Calculated properties

Formula; Symmetry; Method; max. thickness-shear k² [%]; Maximum clamped-film piezoelectric constant e31,f [C/m2]; Maximum piezoelectric energy-harvesting figure of merit (FOM) [GPa]
Zn3InGaO6; R3m, rhombohedral; DFT (r2SCAN); 0.7; 0.25; 0.7